Computed values

## orthorhombic CoO9Pb3Ta2 in Cmm2
PBE+U results
average volume per atom: 13.8 Å3/atom

## GeBiSbTe4, sheet, -1% biaxial strain in its plane
HSE06 hybrid DFT results
remark: doubtful
valence band maximum below the vacuum level: 4.81 eV